Simulation summary

Q: What does transition-state theory on ωB97M-V//r2SCAN+rVV10 give for tetrakis(dimethylamido)hafnium adsorbed on a full inhibitor layer of octylphosphonic acid (bound by OctPO3H2 + OH* → PC8H17O3* + H* + H2O; 5.0 per nm²), less one molecule per cell, on amorphous HfO$_2$ with 6.7 OH per 100 Å² of surface (1.19 nm² surface unit cell) (remark: not checked against measurements; one patch of a glass that a learned potential made; the reference layer relaxed to a lower form; with estimated vibrations)?
A: The base-10 logarithm of the rate constant for desorption of the intact molecule in s⁻¹ at 150 °C is 10.6 and the base-10 logarithm of the rate constant for desorption of the intact molecule in s⁻¹ at 250 °C is 12.2.